According to r²SCAN+rVV10, a 2-atom Ir cluster on fluorinated α-Al2O3(0001), with 15.3 bridging F per nm² (lowest heaped or upright form) has a shortest Ir-Ir distance within the cluster of 2.19 Å, a shortest distance to a surface F atom of 2.43 Å, a net Bader charge on the cluster of 0.02 e, a net Hirshfeld spin moment on the cluster of 3.9 μB and an adhesion energy against the free cluster frozen in this shape (positive if bound) of 0.46 eV.